{"compound": "Nb₂Zr₃N₅", "space_group": "R3̄m", "system": "using the Hf₂Zr₃N₅ cell parameters", "method": "optB86b-vdW", "density of states within about 0.2 eV of the Fermi energy [states/eV per atom]": 0.410}
{"compound": "TaTiC₂", "space_group": "P6̄m2", "method": "GGA-PBE", "remark": "doubtful: it includes the strain energy of another functional's geometry", "enthalpy of formation [eV/atom]": -0.12}
{"compound": "Ti₃C₂Si MAX phase", "system": "+2.4% biaxial strain parallel to (0001), zero out-of-plane strain", "method": "MACE-MPA-0 (machine-learned potential)", "total energy per atom referenced to zero strain [meV atom⁻¹]": 20.64, "average of the two in-plane principal stresses (tension taken as positive) [GPa]": 10.65}
{"compound": "CdGePAs", "space_group": "R3m", "method": "GGA-PBEsol", "mean atomic volume [Å³ per atom]": 24.1}